DFT results

At the DFT-HSE06 level, substitutional cobalt on the gallium site (Co_Ga) in zinc-blende gallium monoarsenide shows a d_min(Co–As), q = 0 of 2.40 Å, a distance of the Co atom from the lattice site, charge 0 of 0.04 Å, a d_min(Co–As), q = -1 of 2.41 Å and a distance of the Co atom from the lattice site, charge -1 of 0.04 Å.